Computed values

r2SCAN+rVV10 run on nonpolar orthorhombic Pbcn polymorph of HfO2 at cation fractions of 6.25% Y and 3.12% W, no applied stress, one SQS realization with cell contents Hf29Y2WO64 finished: average QTAIM atomic charge of Y = 2.26 e, average QTAIM atomic charge of Hf = 2.74 e, average QTAIM atomic charge of W = 3.17 e, average QTAIM atomic charge of O = -1.36 e
r2SCAN+rVV10//rev-vdW-DF2 run on O3 on Ru(10-15) precovered with C7H11 (2,4-dimethylpentadienyl) at 1.2 per nm², 1.69 nm² cell, dmpd: 2,4-dimethylpentadienyl (remark: the same calculation in rev-vdW-DF2 missed its lab check on clean surfaces; an adsorbed state may be short-lived; it may split as it lands) finished: surface binding energy of the adsorbate, E_b (negative if bound) = -4.39 eV